Simulation summary

amorphous InGaZnO4 of low density (5.53 g/cm³), O atom (bonded to 3 In and 1 Zn; 2.27 Å from the defect) at an O vacancy (charge +2; the missing O was bonded to 2 In, 1 Ga and 1 Zn; nearest metals Ga at 2.0 Å, Zn at 2.0 Å, In at 2.2 Å, In at 2.7 Å and In at 2.8 Å) by LAK on r2SCAN geometries (remark: such values missed their lab check; a learned potential made the glass) -> ¹⁷O quadrupolar coupling constant C_Q 2.05 MHz